| Formula | Symmetry | Functional | Shear modulus [GPa] | Young's modulus [GPa] | Poisson ratio | Density [g/cm³] | Hydrostatic bulk modulus [GPa] | Universal anisotropy index |
|---|---|---|---|---|---|---|---|---|
| La4As2PS | P2/m | r2SCAN+rVV10 | 46.1 | 115 | 0.25 | 5.71 | 77.3 | 0.96 |